Calculated properties

Task: estimate the r²SCAN result for a Zn atom (bonded to 4 O; 3.21 Å from the defect) at an O vacancy holding one H (charge +1; as H on metal; the missing O was bonded to 2 Ga and 1 Zn; nearest metals Zn at 1.9 Å, Ga at 2.0 Å, Ga at 2.4 Å, Zn at 3.2 Å and Ga at 3.3 Å) in Ga-Zn-O in the amorphous phase (Ga:Zn at. ratio 1:2) (remark: not checked against measurements; a learned potential made the glass; without the cell's charged background, about 0.2 eV higher per unit of positive charge; with the core hole its sign may differ).
Answer: initial-state contribution to the Zn 1s binding energy shift from the average over Zn atoms in the defect-free film 0.03 eV and Zn 1s BE shift (initial state only, same atom, defective minus pristine) 0.16 eV

Q: What does r²SCAN give for a Zn atom (bonded to 4 O; 3.27 Å from the defect) at an O vacancy holding two H (charge 0; as two H on metals; the missing O was bonded to 2 In and 2 Zn; nearest metals Zn at 2.1 Å, Zn at 2.1 Å, In at 2.2 Å, In at 2.8 Å and Zn at 3.2 Å) in amorphous In-Zn oxide (In:Zn = 1:5) (remark: not checked against measurements; a learned potential made the glass; with the core hole its sign may differ)?
A: The initial-state contribution to the Zn 1s binding energy shift from the average over Zn atoms in the defect-free film is -0.28 eV and the Zn 1s BE shift (initial state only, same atom, defective minus pristine) is -0.05 eV.

Task: estimate the r²SCAN result for a Zn atom (bonded to 4 O; 2.62 Å from the defect) at an O vacancy with one H 2.3 Å away (charge -1; as H on metal; the missing O was bonded to 2 In and 1 Zn; the metals nearest to the vacant site are In at 1.6 Å, In at 1.8 Å, Zn at 2.3 Å, Zn at 2.8 Å and Zn at 3.3 Å) in amorphous In-Ga-Zn oxide (In:Ga:Zn = 2:1:2) (remark: not checked against measurements; a learned potential made the glass; metals trap two of the electrons, and in HSE06 such forms are almost never as stable as charge +1; without the cell's charged background, about 0.2 eV higher per unit of positive charge; with the core hole its sign may differ).
Answer: initial-state contribution to the Zn 1s binding energy shift from the average over Zn atoms in the defect-free film 0.23 eV and Zn 1s BE shift (initial state only, same atom, defective minus pristine) -0.03 eV

Task: estimate the r²SCAN result for a Zn atom (bonded to 5 O; to 4 O without the defect; 3.57 Å from the defect) at an O vacancy (charge 0; the missing O was bonded to 1 In and 2 Zn; nearest metals Zn at 1.6 Å, Zn at 1.6 Å, In at 1.9 Å, Zn at 3.3 Å and Zn at 3.4 Å) in In-Zn-O in the amorphous phase (In:Zn at. ratio 1:2) (remark: not checked against measurements; a learned potential made the glass; with the core hole its sign may differ).
Answer: initial-state contribution to the Zn 1s binding energy shift from the average over Zn atoms in the defect-free film -0.02 eV and Zn 1s BE shift (initial state only, same atom, defective minus pristine) -0.01 eV

Task: estimate the r²SCAN result for a Zn atom (bonded to 4 O and 1 H; to 4 O without the defect; 1.83 Å from the defect) at an O vacancy holding two H (charge 0; as two H on metals; the missing O was bonded to 3 In and 1 Zn; nearest metals In at 2.0 Å, Zn at 2.3 Å, In at 2.5 Å, In at 2.5 Å and Zn at 2.6 Å) in amorphous In-Ga-Zn-O (In:Ga:Zn = 2:1:3) (remark: not checked against measurements; a learned potential made the glass; with the core hole its sign may differ).
Answer: initial-state contribution to the Zn 1s binding energy shift from the average over Zn atoms in the defect-free film -0.10 eV and Zn 1s BE shift (initial state only, same atom, defective minus pristine) 0.08 eV

Q: What does r²SCAN give for a Zn atom (bonded to 4 O; 1.95 Å from the defect) at an O vacancy (charge +2; the missing O was bonded to 4 Zn; nearest metals Zn at 1.9 Å, Zn at 2.1 Å, Zn at 2.4 Å, Zn at 2.9 Å and Zn at 2.9 Å) in In-Zn-O in the amorphous phase (In:Zn at. ratio 1:3) (remark: not checked against measurements; a learned potential made the glass; without the cell's charged background, about 0.2 eV higher per unit of positive charge; with the core hole its sign may differ)?
A: The initial-state contribution to the Zn 1s binding energy shift from the average over Zn atoms in the defect-free film is -0.11 eV and the Zn 1s BE shift (initial state only, same atom, defective minus pristine) is -0.04 eV.